Calculated properties

With DFT-PBEsol, we obtain for the (11-20) surface of BaLaPd2Ga2 (P-3m1) (6.8 Å film) a ⟨dNN⟩ of 2.728 Å, a slab thickness between the outermost nuclei of 5.234 Å and a shortest interatomic distance d_min of 2.540 Å.

Calculations on a (10-11) film of Zn4Al (about 10 Å thick ({733} on the underlying cubic axes), with Li for the outermost Zn) with DFT-PBEsol yield a ⟨dNN⟩ of 2.629 Å, a thickness between the outermost atoms of 9.618 Å and a first-neighbor distance from a substitutional site to the film's host atoms of 2.689 Å.

Calculations on the (10-11) BiCaBaBr surface (R-3m, No. 166) (13.5 Å film) with DFT-HSE06 yield a ⟨dNN⟩ of 3.170 Å, a slab thickness between the outermost nuclei of 12.31 Å and a shortest interatomic distance d_min of 3.088 Å.

With DFT-r2SCAN, we obtain for the (11-20) AlGeO3 surface (P-31m, No. 162) (7.3 Å film) a ⟨dNN⟩ of 1.757 Å, a slab thickness between the outermost nuclei of 6.701 Å and a shortest interatomic distance d_min of 1.691 Å.

Calculations on the (11-20) AlScY2O6 surface (R-3, No. 148) (5.5 Å film) with DFT-r2SCAN yield a ⟨dNN⟩ of 1.944 Å, a slab thickness between the outermost nuclei of 4.526 Å and a shortest interatomic distance d_min of 1.821 Å.

Calculations on the (110) AuPtCa2 surface (P4/mmm, No. 123) (5.0 Å film) with DFT-r2SCAN yield a ⟨dNN⟩ of 2.860 Å, a slab thickness between the outermost nuclei of 2.709 Å and a shortest interatomic distance d_min of 2.827 Å.

Calculations on a nanosheet of ZrSe2Cl2 (C2/m, No. 12) (2 layers) with HSE06+D3 yield a ⟨dNN⟩ of 2.459 Å, a thickness between the outermost atoms of 10.79 Å and an avg. interlayer spacing of 6.535 Å.

With DFT-HSE06, we obtain for the (110) surface of NaCoF3 (Cmcm) (5.7 Å film) a ⟨dNN⟩ of 2.023 Å, a slab thickness between the outermost nuclei of 4.999 Å and a shortest interatomic distance d_min of 1.909 Å.

With DFT-r2SCAN, we obtain for the (10-10) SnFrAs surface (P63mc, No. 186) (14.6 Å film) a ⟨dNN⟩ of 3.013 Å, a slab thickness between the outermost nuclei of 14.64 Å and a shortest interatomic distance d_min of 2.661 Å.

Calculations on the (010) surface of Sc6SiS5 (C2/m) (5.5 Å film) with DFT-r2SCAN yield a ⟨dNN⟩ of 2.560 Å, a slab thickness between the outermost nuclei of 3.801 Å and a shortest interatomic distance d_min of 2.476 Å.

With DFT-r2SCAN, we obtain for the (100) AlCu2Ni surface (I-4m2, No. 119) (9.1 Å film) a ⟨dNN⟩ of 2.479 Å, a slab thickness between the outermost nuclei of 7.345 Å and a shortest interatomic distance d_min of 2.431 Å.

Calculations on the (010) Zr3Hf2ScN6 surface (C2/m, No. 12) (4.8 Å film) with DFT-r2SCAN yield a ⟨dNN⟩ of 2.209 Å, a slab thickness between the outermost nuclei of 3.082 Å and a shortest interatomic distance d_min of 2.161 Å.